{"compound": "bare Mo(110)", "system": "C atom (bonded to 3 H and C; C-C 1.51 Å) of intact adsorbed acetone, coverage 0.89 per nm²", "method": "r²SCAN on r²SCAN+rVV10 geometries", "ground-state QTAIM charge of C [e]": 0.02, "Bader charge on core-ionised C, counting the hole's positive charge [e]": -1.12, "core-hole-induced increase in the adsorbate's Bader electron count (overestimates CT)": 0.49}
{"compound": "gaseous CH3CHNC(CH3)NC(CH2)CH3", "method": "PBE0-D3(BJ)", "d_min(C-H) [Å]": 1.080, "r_max(C–H) [Å]": 1.10, "r_min(C–C) [Å]": 1.330, "longest carbon-carbon bond length [Å]": 1.50, "d_min(C-N) [Å]": 1.260, "r_max(C–N) [Å]": 1.40}
{"compound": "4H-silicon carbide", "system": "Cl dopant on a C site, 4H polytype, hexagonal (h) C site, charge +3, no free-carrier scattering, 1e20 defects/cm³", "method": "PBEsol (partly with r²SCAN force constants) + T-matrix and Boltzmann transport", "remark": "the same calculation in r2SCAN missed its lab check on dopants that give free carriers; the defect's scattering is probably a little low; from a small supercell, whose images affect the defect strongly", "mean phonon-defect scattering rate τ⁻¹ at a frequency of 2 THz [ns⁻¹]": 0.23, "mean phonon-defect scattering rate τ⁻¹ at a frequency of 3 THz [ns⁻¹]": 1.4, "mean phonon-defect scattering rate τ⁻¹ at a frequency of 4 THz [ns⁻¹]": 5.9, "mean phonon-defect scattering rate τ⁻¹ at a frequency of 6 THz [ns⁻¹]": 170, "mean phonon-defect scattering rate τ⁻¹ at a frequency of 8 THz [ns⁻¹]": 140, "mean phonon-defect scattering rate τ⁻¹ at a frequency of 12 THz [ns⁻¹]": 87}
{"compound": "zinc-blende InAs", "space_group": "F-43m", "system": "Cl on As's site, charge +2, no free-carrier scattering, 1e20 defects/cm³", "method": "PBEsol (partly with r²SCAN force constants) + T-matrix and Boltzmann transport", "remark": "the same calculation in r2SCAN missed its lab check on dopants that give free carriers; the host's gap nearly or wholly closes in this functional", "average mass-only phonon-defect scattering rate at 0.5 THz [ns⁻¹]": 0.0087, "average mass-only phonon-defect scattering rate at 1 THz [ns⁻¹]": 0.22, "average mass-only phonon-defect scattering rate at 1.5 THz [ns⁻¹]": 3.5, "average mass-only phonon-defect scattering rate at 2 THz [ns⁻¹]": 3.4}
{"compound": "gas-phase dissociative ionization e⁻ + CoCp(CO)(N2) → CoCp(CO)⁺ + N2 + 2 e⁻", "method": "PBE0-D3(BJ)//ωB97X-D3(BJ)", "remark": "not checked against measurements; a ground state's spin is unsure", "0 K thermochemical threshold energy [eV]": 7.50}
{"compound": "am-InGaZnO₄", "system": "O atom (bonded to 3 In; 2.83 Å from the defect) at an O vacancy (charge 0; the missing O was bonded to 2 In and 1 Ga; nearest metals Ga at 1.7 Å, In at 1.9 Å, In at 2.7 Å, In at 3.5 Å and In at 3.6 Å)", "method": "DFT-r2SCAN", "remark": "not checked against measurements; a learned potential made the glass; with the core hole its sign may differ", "initial-state O 1s core-level binding energy shift relative to the O average in the defect-free film [eV]": -0.29, "defect-induced initial-state shift in the O 1s binding energy of the same atom [eV]": 0.23}
{"compound": "bare Cu(111)", "system": "ordered monolayer of the thiol C8H18S (R-SH → RS* + ½ H2, R = octyl), 5.21 molecules per nm², 2 per cell", "method": "rev-vdW-DF2", "remark": "this kind of calculation missed its lab check; without the metal adatoms that real thiolates bind; such tilts were far too large", "average inclination of the tails to the substrate normal [deg]": 29}
{"compound": "dissociative attachment of a free electron to PF₂Br (gas phase, products PFBr⁻ and F)", "method": "B2GP-PLYP-D3(BJ)//ωB97X-D3(BJ)", "remark": "not checked against measurements", "0 K thermochemical threshold energy [eV]": 3.90}